DFT results

cubic TcCs₂Br₆(110) slab (Fm-3m, no. 225), 14.8 Å film by GGA-PBEsol => surface energy γ 0.11 J/m²
hexagonal GaPt₂Ti(10-10) slab (P6₃/mmc, no. 194), 3.6 Å film by r²SCAN => surface energy γ 2.32 J/m²
IrRh3 (I4/mmm), (100) surface, 5.7 Å film by rev-vdW-DF2 (remark: doubtful: it includes the strain energy of another functional's geometry) => surface energy γ 2.92 J/m²
trigonal K₆O₂Se(11-20) slab (P-31m, no. 162), 6.9 Å film by DFT-LDA (remark: doubtful: it includes the strain energy of another functional's geometry) => surface energy γ 0.33 J/m²